Relaxed structures from a DFT study of these cases:
- Nb in place of one Rh atom in the top plane of the Rh(100) surface
- Nb in place of one Rh atom 1.8 Å below the Rh(100) surface
- Nb in place of one Rh atom 3.7 Å below the Rh(100) surface

They can include metastable forms, forms that only their symmetry keeps from distorting, and reference structures, such as a clean host or a free molecule. Many lattices were held, and may come from another functional. Learned potentials proposed many of the starting structures, and made any amorphous part.

A slab (1 Nb and 47 Rh atoms), relaxed in rev-vdW-DF2 with the first 16 atoms held:
48
Lattice="7.6136 0 0 0 7.6136 0 0 0 23" pbc="T T F"
Rh 1.903 0 5.5
Rh 5.71 0 5.5
Rh 0 1.903 5.5
Rh 3.807 1.903 5.5
Rh 1.903 3.807 5.5
Rh 5.71 3.807 5.5
Rh 0 5.71 5.5
Rh 3.807 5.71 5.5
Rh 0 0 7.403
Rh 3.807 0 7.403
Rh 1.903 1.903 7.403
Rh 5.71 1.903 7.403
Rh 0 3.807 7.403
Rh 3.807 3.807 7.403
Rh 1.903 5.71 7.403
Rh 5.71 5.71 7.403
Rh 1.903 0 9.299
Rh 5.71 0.005 9.295
Rh 3.812 1.903 9.295
Rh 7.609 1.903 9.295
Rh 1.903 3.807 9.299
Rh 5.71 3.802 9.295
Rh 0 5.71 9.299
Rh 3.807 5.71 9.299
Rh 1.903 1.903 11.174
Rh 5.71 1.904 11.228
Rh 0.002 3.809 11.217
Rh 3.805 3.809 11.217
Rh 1.903 5.71 11.221
Rh 5.71 5.71 11.174
Rh 0.002 7.611 11.217
Rh 3.805 7.612 11.217
Rh 0.005 1.903 13.111
Rh 3.802 1.903 13.111
Rh 1.903 3.817 13.149
Rh 5.71 3.812 13.111
Rh 0.01 5.71 13.149
Rh 3.797 5.71 13.149
Rh 1.903 7.604 13.15
Rh 5.71 7.609 13.111
Rh 1.903 1.904 14.959
Rh 5.71 1.904 14.972
Rh 0.002 3.809 14.966
Rh 3.805 3.809 14.966
Nb 1.904 5.709 15.005
Rh 5.71 5.71 14.959
Rh 0.002 7.612 14.966
Rh 3.805 7.612 14.966

A slab (1 Nb and 47 Rh atoms), relaxed in rev-vdW-DF2 with the first 16 atoms held:
48
Lattice="7.6136 0 0 0 7.6136 0 0 0 23" pbc="T T F"
Rh 1.903 0 5.5
Rh 5.71 0 5.5
Rh 0 1.903 5.5
Rh 3.807 1.903 5.5
Rh 1.903 3.807 5.5
Rh 5.71 3.807 5.5
Rh 0 5.71 5.5
Rh 3.807 5.71 5.5
Rh 0 0 7.403
Rh 3.807 0 7.403
Rh 1.903 1.903 7.403
Rh 5.71 1.903 7.403
Rh 0 3.807 7.403
Rh 3.807 3.807 7.403
Rh 1.903 5.71 7.403
Rh 5.71 5.71 7.403
Rh 1.903 0 9.299
Rh 5.71 0 9.299
Rh 0 1.903 9.305
Rh 3.807 1.903 9.268
Rh 1.903 3.807 9.299
Rh 5.71 3.807 9.299
Rh 0 5.71 9.268
Rh 3.807 5.71 9.3
Rh 0 0 11.221
Rh 3.807 0.001 11.218
Rh 1.903 1.903 11.221
Rh 5.711 1.903 11.221
Rh 0 3.806 11.221
Rh 3.807 3.806 11.218
Rh 1.903 5.71 11.218
Rh 5.711 5.71 11.218
Rh 3.807 1.903 13.136
Rh 1.905 3.809 13.123
Rh 5.708 3.809 13.123
Rh 0 5.71 13.136
Rh 3.807 5.71 13.117
Rh 1.905 7.612 13.123
Rh 5.708 7.612 13.123
Nb 0 1.903 13.213
Rh 1.918 1.903 14.985
Rh 5.696 1.903 14.985
Rh 0 3.821 14.985
Rh 3.807 3.826 14.956
Rh 1.922 5.71 14.956
Rh 5.691 5.71 14.956
Rh 0 7.599 14.985
Rh 3.807 7.595 14.956

A slab (1 Nb and 47 Rh atoms), relaxed in rev-vdW-DF2 with the first 16 atoms held:
48
Lattice="7.6136 0 0 0 7.6136 0 0 0 23" pbc="T T F"
Rh 1.903 0 5.5
Rh 5.71 0 5.5
Rh 0 1.903 5.5
Rh 3.807 1.903 5.5
Rh 1.903 3.807 5.5
Rh 5.71 3.807 5.5
Rh 0 5.71 5.5
Rh 3.807 5.71 5.5
Rh 0 0 7.403
Rh 3.807 0 7.403
Rh 1.903 1.903 7.403
Rh 5.71 1.903 7.403
Rh 0 3.807 7.403
Rh 3.807 3.807 7.403
Rh 1.903 5.71 7.403
Rh 5.71 5.71 7.403
Rh 1.904 0 9.305
Rh 5.71 0 9.306
Rh 0 1.902 9.31
Rh 3.807 1.903 9.306
Rh 1.905 3.807 9.31
Rh 5.709 3.807 9.309
Rh 0 5.711 9.309
Rh 3.807 5.711 9.305
Rh 0 0 11.237
Rh 3.807 0 11.24
Rh 1.912 1.895 11.235
Rh 5.702 1.895 11.235
Nb 0 3.807 11.219
Rh 3.807 3.807 11.237
Rh 1.912 5.719 11.235
Rh 5.702 5.719 11.235
Rh 0 1.916 13.149
Rh 1.89 3.807 13.149
Rh 5.723 3.807 13.149
Rh 0 5.697 13.149
Rh 1.896 0 13.158
Rh 5.717 0 13.158
Rh 3.807 1.91 13.158
Rh 3.807 5.703 13.158
Rh 0 0 15.027
Rh 3.807 0 14.969
Rh 1.905 1.902 14.988
Rh 5.708 1.901 14.988
Rh 0 3.807 14.984
Rh 3.807 3.807 15.027
Rh 1.905 5.712 14.988
Rh 5.709 5.712 14.988
